First-principles data

F-doped 2H-WSe2 (P63/mmc) with 1% of Se sites substituted (3.2×10²⁰ cm⁻³), bulk layered crystal, periodic array of neutral dopants, at the undoped r2SCAN+rVV10 lattice, site symmetry m, no spin-orbit coupling
functional: TASK on r2SCAN+rVV10 geometries
remark: not checked against measurements; another form is close in energy, and other methods may prefer it
rms electron–defect scattering matrix element of the dopant multiplied by supercell volume Ω, for q = 0.76 Å⁻¹ at 0.01 eV from the conduction band edge: 36 eV Å³

MgZnO2 (Pmc2₁) containing 6.6×10²⁰ cm⁻³ Hf dopants on Mg sites (Hf occupancy of 3.12% of the Mg sites), ordered alloy, periodic array of neutral dopants, at the undoped r2SCAN lattice, no spin-orbit coupling
functional: LAK on r2SCAN geometries
remark: not checked against measurements
rms electron–defect scattering matrix element of the dopant multiplied by supercell volume Ω, for q = 0.56 Å⁻¹ at 0.78 eV from the conduction band edge: 110 eV Å³

arsenic-doped R3m InGaZnO4 with a dopant concentration of 1.4×10²¹ cm⁻³ (11.1% of the zinc sites), crystal with Ga and Zn in separate layers, periodic array of neutral dopants, at the undoped r2SCAN lattice, site symmetry 1, no spin-orbit coupling
functional: LAK on r2SCAN geometries
remark: not checked against measurements; another form is close in energy, and other methods may prefer it
rms electron–defect scattering matrix element of the dopant multiplied by supercell volume Ω, for q = 0.73 Å⁻¹ at 1.51 eV from the conduction band edge: 91 eV Å³

bulk AlN (P63mc) in which yttrium occupies 2.78% of the aluminum positions (impurity density 1.3×10²¹ cm⁻³), periodic array of neutral dopants, at the undoped r2SCAN lattice, no spin-orbit coupling
functional: r2SCAN
remark: not checked against measurements
rms electron–defect scattering matrix element of the dopant multiplied by supercell volume Ω, for q = 0.63 Å⁻¹ at 0.80 eV from the conduction band edge: 150 eV Å³

MgZnO2 (Pmc2₁) containing 6.6×10²⁰ cm⁻³ Zr dopants on Mg sites (Zr occupancy of 3.12% of the Mg sites), ordered alloy, periodic array of neutral dopants, at the undoped r2SCAN lattice, no spin-orbit coupling
functional: TASK on r2SCAN geometries
remark: not checked against measurements
rms electron–defect scattering matrix element of the dopant multiplied by supercell volume Ω, for q = 0.56 Å⁻¹ at 0.78 eV from the conduction band edge: 110 eV Å³

Zn2SnO4 (P4122) with Ce replacing 6.25% of the Zn atoms, i.e. 1.5×10²¹ Ce atoms per cm³, periodic array of neutral dopants, site beside 4 O, at the undoped r2SCAN lattice, site symmetry 2, no spin-orbit coupling
functional: TASK on r2SCAN geometries
remark: not checked against measurements
rms electron–defect scattering matrix element of the dopant multiplied by supercell volume Ω, for q = 0.81 Å⁻¹ at 1.69 eV from the conduction band edge: 11 eV Å³

Fd-3m Ge_(1−x)S_x with x = 1.56% (6.8×10²⁰ substitutional S atoms per cm³), periodic array of neutral dopants, at the undoped r2SCAN lattice, no spin-orbit coupling, conduction band edge taken at L
functional: r2SCAN
remark: not checked against measurements; its carriers are neither clearly free nor bound
rms electron–defect scattering matrix element of the dopant multiplied by supercell volume Ω, for q = 0.96 Å⁻¹ at 0.02 eV from the conduction band edge: 200 eV Å³